titanium monoaluminide [P4/mmm], bound Ar–vacancy pair, with the vacancy on the Ti site,
functional: RPBE on rescaled r²SCAN geometries
remark: not checked against measurements; run without spin, though r2SCAN would give the crystal moments
log10 of the vacancy concentration per host atom required to trap 50% of the Ar at 100 °C: -57.0
log10 of the vacancy concentration per host atom required to trap 50% of the Ar at 400 °C: -32.0
log10 of the vacancy concentration per host atom required to trap 50% of the Ar at 800 °C: -20.4